{"formula": "NbAgCs2Se4", "sg": "Fddd", "xc": "r²SCAN+rVV10", "modulus of elasticity in shear [GPa]": 7, "modulus of elasticity [GPa]": 18}
{"formula": "HfSi2O6", "sg": "C2/c", "case": "Fe(i) defect", "xc": "r²SCAN", "single-atom iron binding energy in the host [eV]": -4.07, "volume change on inserting one Fe atom [Å^3]": 0.1, "ΔM_tot of the cell on adding one Fe atom [Bohr magnetons]": 2}
{"formula": "Zr4CN3", "sg": "R-3m", "case": "(01-18) surface, slab: large", "xc": "RPBE", "H adsorption energy (RPBE) [eV]": -0.03}
{"formula": "Cs2SiS3", "sg": "C2/m", "xc": "r²SCAN", "bulk modulus [GPa]": 16}